Calculated properties

Q: What does PBEsol ΔSCF on r2SCAN+rVV10 geometries give for a surface Ge atom (bonded to 3 Ge, and to Cl of the adsorbate; 0.7 Å below the adsorbate-free surface's top heavy atom) beside intact adsorbed MoO2Cl2 on clean Ge(100)-p(2×2) surface with asymmetric dimers (adsorbed at an areal density of 0.78/nm²) (remark: its lab check passed, but had no case like this; a 3p hole stands in for the 3d one)?
A: The core-level Ge 3d5/2 binding energy (from the vacuum level of the adsorbate-free surface, calibrated to one measured line) is 34.13 eV and the core-level Ge 3d5/2 binding-energy shift (relative to the substrate's own line) is 0.31 eV.

Task: estimate the HSE06 ΔSCF on r2SCAN+rVV10 geometries result for a Ge atom (bonded to 2 H, and to O of the surface) of intact adsorbed GeH2 on hydroxylated alpha-phase Al₂O₃ (0001) with 15.3 × 10¹⁴ bridging OH groups per cm² (adsorbed at an areal density of 0.73/nm²) (remark: its lab check passed, but had no case like this; a 3p hole stands in for the 3d one).
Answer: core-level Ge 3d5/2 binding energy (from the vacuum level of the adsorbate-free surface, calibrated to one measured line) 34.08 eV